{"compound": "initially bare α-Al2O3(1-102), after replacing 1.6 O per nm² by S", "system": "reaction O(surface) + H2S(g) → S(surface) + H2O(g), 1.22 nm² cell", "method": "r²SCAN+rVV10", "remark": "not checked against measurements", "integral reaction energy at this coverage, averaged from zero coverage [eV]": 0.65, "coverage-averaged reaction energy, 0.8 nm⁻² → this coverage [eV]": 0.67}
{"compound": "α-cristobalite SiO2(101) with 4.9 single silanols per nm²", "system": "reaction O-H* + SnEt4 → O-SnEt3* + C2H6 (first ligand exchange), 1.63 nm² cell", "method": "HSE06-D3(BJ)//r²SCAN+rVV10", "remark": "not checked against measurements", "ΔE_ads of the pre-reaction complex (negative when bound) [eV]": -0.77, "overall reaction energy ΔE (isolated reactants → isolated products) [eV]": -1.47, "E(separated products) − E(separated reactants) at the best site found [eV]": -1.52, "energy of the adsorbed products relative to the separated reactants, prior to desorption [eV]": -1.81, "energy cost of releasing the product molecule from the surface into the gas phase [eV]": 0.33}
{"compound": "bare (101) surface of anatase TiO2", "system": "Cl atom (in Cl3Si; bonded to Si, and to Ti of the surface; one of 2 alike) of reacted SiCl4 (split into Cl3Si (on O and Ti) and Cl (on Ti)), coverage 0.86 per nm²", "method": "HSE06 ΔSCF on r²SCAN+rVV10 geometries", "remark": "not checked against measurements; other products may be lower", "chemical shift ΔEb of the chlorine 2p3/2 binding energy relative to chlorine bonded to silicon in SiCl4 vapour [eV]": -1.05}
{"compound": "monolayer of WSe2", "system": "one impact of a neutral 5 eV H atom, incident along the normal, aimed at a point 0.1 Å from the highest W atom, on a line that passes 1.84 Å from Se at the top and 1.87 Å from Se at the top, slab at 0 K", "method": "r²SCAN molecular dynamics", "remark": "not checked against measurements; the error in the total energy is over a tenth of the energy lost; one trajectory, not a mean", "exit energy of the reflected H [eV]": 4.82, "kinetic energy of reflected hydrogen normalised to its impact energy (E/E0) [%]": 96.3}